Calculated properties

Task: estimate the r²SCAN+rVV10 result for the (0001) surface of InGeSe in R-3m (ending in Se over In).
Answer: cleavage energy 16.5 meV/Å² and tensile surface stress averaged over directions 0.1 N/m

Task: estimate the r²SCAN+rVV10 result for a (001)-oriented tetragonal cobalt monoselenide surface (outermost layer Se, subsurface 2 Co).
Answer: cleavage energy 30.5 meV/Å² and tensile surface stress averaged over directions 0.1 N/m

Q: What does r²SCAN+rVV10 give for the (001) face of scandium thiophosphate (ScPS4) in P-1, no. 2 (outermost layer S, subsurface S and S)?
A: The cleavage energy is 16.1 meV/Å² and the tensile surface stress averaged over directions is 0.0 N/m.

Task: estimate the r²SCAN+rVV10 result for the (0001) surface of Bi2SeS2 in R-3m (ending in S over Bi).
Answer: cleavage energy 17.8 meV/Å² and tensile surface stress averaged over directions 0.1 N/m

Task: estimate the r2SCAN result for a (101)-oriented InGeTaS5 surface in P-1, no. 2 (outermost layer 3 S, subsurface InS2).
Answer: cleavage energy 4.1 meV/Å² and tensile surface stress averaged over directions 0.0 N/m

Task: estimate the r²SCAN+rVV10 result for the (0001) face of platinum disulphide (PtS2) in R-3m, no. 166 (outermost layer S, subsurface Pt).
Answer: cleavage energy 12.6 meV/Å² and tensile surface stress averaged over directions 0.0 N/m

Q: What does r²SCAN+rVV10 give for the (010) surface of BiSbO3 in Pnnm (ending in Bi over O)?
A: The cleavage energy is 25.3 meV/Å² and the tensile surface stress averaged over directions is 0.3 N/m.

Q: What does r²SCAN+rVV10 give for a (001)-oriented SnPtS4 surface in P2/m, no. 10 (outermost layer S, subsurface S and PtSn)?
A: The cleavage energy is 20.8 meV/Å² and the tensile surface stress averaged over directions is 0.2 N/m.

Q: What does r²SCAN+rVV10 give for a (20-1)-oriented TiZr2Te6 surface in C2/m, no. 12 (outermost layer 3 Te, subsurface Zr2Ti)?
A: The cleavage energy is 22.5 meV/Å² and the tensile surface stress averaged over directions is 0.0 N/m.

Q: What does r²SCAN+rVV10 give for a (0001)-oriented SnBi6Se10 surface in R-3m, no. 166 (outermost layer Se, subsurface Bi, Se, Bi, Se, Se, Bi, Se and Sn)?
A: The cleavage energy is 19.3 meV/Å² and the tensile surface stress averaged over directions is 0.2 N/m.

Q: What does r²SCAN+rVV10 give for the (0001) face of magnesium dibromide (MgBr2) in P-3m1, no. 164 (outermost layer Br, subsurface Mg)?
A: The cleavage energy is 12.5 meV/Å² and the tensile surface stress averaged over directions is 0.0 N/m.

Task: estimate the r²SCAN+rVV10 result for a (010)-oriented TlI-type stannous sulfide surface (outermost layer Sn, subsurface S).
Answer: cleavage energy 32.5 meV/Å² and tensile surface stress averaged over directions 0.0 N/m

Q: What does r²SCAN+rVV10 give for the (010) surface of InAlS3 in Cmc21 (ending in S over S and Al)?
A: The cleavage energy is 16.6 meV/Å² and the tensile surface stress averaged over directions is 0.0 N/m.

Q: What does r²SCAN+rVV10 give for the (100) surface of C4H5LiO2 in C2/c (ending in H over HC)?
A: The cleavage energy is 10.7 meV/Å² and the tensile surface stress averaged over directions is 0.0 N/m.

Q: What does r²SCAN+rVV10 give for a (001)-oriented Ti2Ag2P2S11 surface in Pnma, no. 62 (outermost layer 3 S, subsurface 2 Ti)?
A: The cleavage energy is 24.0 meV/Å² and the tensile surface stress averaged over directions is 0.1 N/m.

Task: estimate the r²SCAN+rVV10 result for a (010)-oriented TaSe5 surface in Cmcm, no. 63 (outermost layer 2 Se, subsurface Se).
Answer: cleavage energy 18.5 meV/Å² and tensile surface stress averaged over directions 0.0 N/m

Q: What does r²SCAN+rVV10 give for a (0001)-oriented BiSiSe3 surface in R-3, no. 148 (outermost layer 3 Se, subsurface Si)?
A: The cleavage energy is 16.8 meV/Å² and the tensile surface stress averaged over directions is 0.1 N/m.

Task: estimate the r²SCAN+rVV10 result for the (100) surface of Sn3O4 in P21/c (ending in Sn over O, O, Sn and O).
Answer: cleavage energy 26.1 meV/Å² and tensile surface stress averaged over directions 0.0 N/m

Q: What does r²SCAN+rVV10 give for a (0001)-oriented Ga2Mn2S5 surface in P-3m1, no. 164 (outermost layer S, subsurface Ga)?
A: The cleavage energy is 16.9 meV/Å² and the tensile surface stress averaged over directions is 0.1 N/m.

Task: estimate the r²SCAN+rVV10 result for a (100)-oriented SnSe5 surface in C2/m, no. 12 (outermost layer 2 Se, subsurface SnSe).
Answer: cleavage energy 20.4 meV/Å² and tensile surface stress averaged over directions 0.1 N/m

Task: estimate the r²SCAN+rVV10 result for a (001)-oriented BiN2F3 surface in P2_1/m, no. 11 (outermost layer N, subsurface N).
Answer: cleavage energy 12.3 meV/Å² and tensile surface stress averaged over directions 0.0 N/m

Q: What does r²SCAN+rVV10 give for a (0001)-oriented GeAs2Se4 surface in R-3m, no. 166 (outermost layer Se, subsurface As)?
A: The cleavage energy is 21.0 meV/Å² and the tensile surface stress averaged over directions is 0.1 N/m.

Task: estimate the r²SCAN+rVV10 result for a (0001)-oriented MoWS4 surface in P-3m1, no. 164 (outermost layer S, subsurface W, S, S and Mo).
Answer: cleavage energy 24.7 meV/Å² and tensile surface stress averaged over directions 0.0 N/m

Task: estimate the r²SCAN+rVV10 result for a (001)-oriented Sn2GeF8 surface in C2/m, no. 12 (outermost layer Sn, subsurface F).
Answer: cleavage energy 13.9 meV/Å² and tensile surface stress averaged over directions 0.3 N/m

Task: estimate the r²SCAN+rVV10 result for a (001)-oriented Ba2O surface in P4/nmm, no. 129 (outermost layer Ba, subsurface O).
Answer: cleavage energy 30.6 meV/Å² and tensile surface stress averaged over directions 0.3 N/m

Q: What does r²SCAN+rVV10 give for the (010) face of elemental phosphorus (P) in Pmna, no. 53 (outermost layer P, subsurface P)?
A: The cleavage energy is 20.8 meV/Å² and the tensile surface stress averaged over directions is -0.3 N/m.

Task: estimate the r²SCAN+rVV10 result for a (001)-oriented Mg2P2Se6 surface in C2/m, no. 12 (outermost layer 3 Se, subsurface P).
Answer: cleavage energy 16.0 meV/Å² and tensile surface stress averaged over directions 0.0 N/m

Task: estimate the r²SCAN+rVV10 result for the (20-1) surface of GeSi2As3 in C2/m (ending in As over 2 As).
Answer: cleavage energy 18.7 meV/Å² and tensile surface stress averaged over directions 0.3 N/m

Task: estimate the r²SCAN+rVV10 result for a (0001)-oriented SnGeO3 surface in R-3, no. 148 (outermost layer Sn, subsurface 3 O).
Answer: cleavage energy 17.6 meV/Å² and tensile surface stress averaged over directions 0.1 N/m

Task: estimate the r²SCAN+rVV10 result for the (010) face of boron nitride (BN) in Fmm2, no. 42 (outermost layer BN, subsurface BN).
Answer: cleavage energy 24.6 meV/Å² and tensile surface stress averaged over directions 0.0 N/m

Task: estimate the r²SCAN+rVV10 result for a (01-1)-oriented La(H2PO2)3·H2O surface in P-1, no. 2 (outermost layer H, subsurface H, 2 H, P and O).
Answer: cleavage energy 22.4 meV/Å² and tensile surface stress averaged over directions 0.0 N/m

Q: What does r²SCAN+rVV10 give for a (010)-oriented VSe5 surface in Cmcm, no. 63 (outermost layer 2 Se, subsurface Se)?
A: The cleavage energy is 18.4 meV/Å² and the tensile surface stress averaged over directions is 0.0 N/m.